DFT results

| Compound | Symmetry | Case | Functional | Result |
|---|---|---|---|---|
| PbO | - | neutral missing oxygen atom in a sheet, 36-atom cell | GGA-PBE | theoretical widest gap in the density of states around E_F 1.331 eV; theoretical electronic gap between occupied and empty levels 1.138 eV |
| ZrTiTe4 | P2/m | - | PBE+D3(BJ) | electronic density of states near the Fermi level (within about 0.2 eV) 0.379 states/eV per atom |